{"formula": "Ba₂Zn₂Al", "sg": "C2/m, #12", "case": "(010) slab, thickness t = 9.9 Å", "xc": "DFT-HSE06", "work function [eV]": 2.52}
{"formula": "CuPtSb", "sg": "F-43m", "case": "(110) surface, 6.4 Å film", "xc": "DFT-PBEsol", "remark": "doubtful", "work function [eV]": 4.74}
{"formula": "HfZn₈", "sg": "I4/mmm, #139", "case": "(110) slab, thickness t = 11.7 Å", "xc": "r²SCAN+SOC", "work function [eV]": 4.35}
{"formula": "ordered NbNiGe₀.₅Si₀.₅", "sg": "Pmc2₁, #26", "case": "(010) slab, thickness t = 7.1 Å", "xc": "HSE12", "work function [eV]": 4.26}
{"formula": "WRh", "case": "(110) film, thickness ≈ 8 Å, indexed as {100} in the underlying cubic cell", "xc": "DFT-PBEsol", "work function [eV]": 4.74}
{"formula": "ZrNiGe", "sg": "Pnma, #62", "case": "(100) slab, thickness t = 9.8 Å", "xc": "GAM", "work function [eV]": 4.24}
{"formula": "Hf₂S₃", "sg": "C2/m, #12", "case": "(010) slab, thickness t = 10.6 Å", "xc": "DFT-HSE06", "work function [eV]": 3.86}
{"formula": "CaZnSn", "sg": "F-43m, #216", "case": "(110) slab, thickness t = 11.7 Å", "xc": "DFT-r2SCAN", "work function [eV]": 3.54}